Computed values

Within PET-OMat-S (machine-learned potential), InGaPAs (No. 160) (-1% (0001) biaxial strain) is found to have an average volume per atom of 25 Å³/atom. Within DFT-PBE, CaAl₂ (No. 227) (with the lattice vectors of CaIr₂) is found to have a density of electronic states g(E) within roughly 0.2 eV on either side of the Fermi level of 0.444 states/eV per atom.